Calculated properties

According to r²SCAN, B substituting for C (site 2 of 3) in Ti8C5 in R-3m (1 in 10) has a substitution energy of 1.32 eV.
At the GGA-PBEsol level, the (10-10) facet of TiS in P6₃/mmc (film 11.1 angstroms in thickness) shows an electronic density of states near the Fermi level (within about 0.2 eV) of 0.814 states/eV per atom.
According to PET-OMAD-S (machine-learned potential), a neutral Ti vacancy in TiMo2Si6 in C222 (36-atom cell, from the pure elements) has an E_f of 3.27 eV.
At the r²SCAN level, a neutral N-on-C antisite defect (N_C) in TiW₂CN₂ in P-6m2 (24-atom host supercell, chemical potentials taken from the elemental phases) shows an E_f of -0.24 eV.